DFT results

LDA gives CoNi [R-3m] a calculated energy band gap of 0.00 eV.

PBEsol gives orthorhombic Fe-Mn-Ni compound FeMnNi3 [Imm2] a calculated energy band gap of 0.00 eV.

PBEsol predicts that Cs2SO3 [P-3m1] has a calculated energy band gap of 4.30 eV.

LDA gives trigonal HfTiSe2Te2 [P3m1] (1.5 GPa) a calculated energy band gap of 0.00 eV.